Simulation summary

formula	case	theory	remark	result
(101)-oriented α-cristobalite SiO2 with a single-silanol surface concentration of 4.9 × 10¹⁴ cm⁻²	Cl atom (in Cl2H2O2W; bonded to W; accepting an H bond from O) of the adsorbed product of the step O-WCl3(OH)* + H2O → O-WCl2(OH)2* + HCl (earlier: WCl5 binds at O-H and loses Cl as HCl, then H2O replaces the grafted group's Cl with OH, releasing HCl), coverage 0.61 × 10¹⁴ cm⁻²	r2SCAN+rVV10	the product may have lower forms	bonded Cl–W distance 2.45 Å; acceptor···H separation in the H bond accepted from O–H 2.14 Å; height relative to the topmost heavy atom of the surface before adsorption 1.4 Å
bare TiN(100)	Cl atom (bonded to W) of intact adsorbed WCl5, coverage 0.86 per nm²	r2SCAN+rVV10	-	bonded Cl–W distance 2.36 Å; height relative to the topmost heavy atom of the surface before adsorption 4.6 Å
bare (001) surface of C54-TiSi2	Cl atom (bonded to W) of intact adsorbed WCl5, coverage 0.64 × 10¹⁴ cm⁻²	r2SCAN+rVV10	the thin slab distorts; the surface is metastable, as it has a lower form; at best metastable, as a reacted form is lower	bonded Cl–W distance 2.38 Å; height relative to the topmost heavy atom of the surface before adsorption 4.4 Å